[r2SCAN] Mg7Hg4Zn4SnS16 (space group I-4), (001) surface: surface energy = 0.57 J/m2
[r2SCAN] stannite-type Cu2HgGeTe4: bulk modulus = 51 GPa
[HSE06] Tl4V2O7 (space group P-3m1, no. 164): calculated least direct gap = 3.47 eV, density = 6.96 g/cm³, energy above competing phases = -5 meV/atom; vs experiment: Tl4V2O7 (phase not stated): density = 8.21 g/cm³ (292 K)
[r2SCAN] Hf24GeSi7O64 (space group P-42m): net magnetic moment = 0.00 μB/atom
[HSE06] OsSbS (space group P21/c, no. 14): net magnetic moment = 0.00 μB/atom
[r2SCAN] BaTi2O5 (space group Cmce): bulk modulus = 102 GPa
[r2SCAN] MgZr (space group P4/mmm, no. 123): formation energy = 0.07 eV/atom
[r2SCAN] ZrCo4Al (space group F-43m, no. 216): net magnetic moment = 0.90 μB/atom
[r2SCAN] PrNi2Si2(112) surface (space group I4/mmm, no. 139), treated as non-magnetic: surface energy = 1.60 J/m2
[r2SCAN+rVV10] Rb2Li2ZrSe4 (space group C222, no. 21): net magnetic moment = 0.00 μB/atom
[r2SCAN] Zr4C3O (space group Cmmm, no. 65) (remark: 99% if the elements aren't told apart): share of the equilibrium shape on its main form of face = 66 %
[r2SCAN] CaAg5In (space group Pnma), (210) surface: surface energy = 0.90 J/m2
[rev-vdW-DF2] BiSb7F40 (space group P-1): net magnetic moment = 0.00 μB/atom
[r2SCAN] Sc7WB24O48 (space group P1, no. 1): bulk modulus = 44 GPa
[PBEsol] Zr4C3N (space group R-3m): bulk modulus = 243 GPa
[r2SCAN] Ti3BiTe (space group P4/nmm, no. 129): largest atomic moment = 1.04 μB, magnetisation = 0.00 T, size of the spin polarisation at Fermi level = 0.00 %, lead of parallel spins over the best other order = -18 meV per magnetic atom
[r2SCAN] NbNi9Sn2 (space group P4/mmm): shear modulus = 90 GPa, Young's modulus = 235 GPa
[r2SCAN] Cd3SiO5 (space group P4/nmm, no. 129): electronic permittivity by r2SCAN = 4.03
[r2SCAN+rVV10] Tl4TeCl2 (space group I-42d, no. 122): formation energy = -0.81 eV/atom
[r2SCAN] LaIr2 (space group Fd-3m): net magnetic moment = 0.00 μB/atom
[r2SCAN+rVV10] AgGa5Te8 (space group P-42m, no. 111): net magnetic moment = 0.00 μB/atom
[r2SCAN] CaPdCd2 (space group Pnma), neutral Ca vacancy, Ca-rich: formation energy = 2.34 eV
[r2SCAN] Sr2Zn3O5(105) surface (space group Immm, no. 71): surface energy = 0.86 J/m2
[r2SCAN] Fe5Ni7 (space group C2/m), (31-2) surface, slab: large: adsorption energy of H by r2SCAN = -0.67 eV
[r2SCAN] Co2Si (space group P-62m, no. 189): largest atomic moment = 1.40 μB, magnetisation = 0.71 T, size of the spin polarisation at Fermi level = 38 %, lead of parallel spins over the best other order = 56 meV per magnetic atom
[r2SCAN] CaAlB4 (space group Cmmm): formation energy = -0.35 eV/atom
[the study of a defect (r2SCAN+rVV10, against HSE06's band edges)] SrMg(CO3)2 (space group R-3), interstitial H: defect's formation energy in mid-gap, under the growth that favours it = 1.64 eV
[HSE06] La3ZnAlS7 (space group P63, no. 173): calculated band gap = 3.33 eV
[r2SCAN+rVV10] Cu2HgGeTe3S(111) surface (space group Cm, no. 8): surface energy = 0.48 J/m2
[r2SCAN] Be8GaSn7As16(103) surface (space group I-4, no. 82): surface energy = 0.86 J/m2
[r2SCAN+rVV10] Ba2CuO3 (space group Immm): largest atomic moment = 0.41 μB, magnetisation = 0.00 T, lead of parallel spins over the best other order = -50 meV per magnetic atom
[r2SCAN, against HSE06's band edges] LiAlCl4 (space group P21/c, no. 14), H interstitial: defect's donor level, below the conduction-band bottom = 3.53 eV, defect's deepest level, from the nearer band edge = 3.53 eV, defect's acceptor level, above the valence-band top = 3.55 eV, formation energy of interstitial H⁺ at the valence-band top = -1.20 eV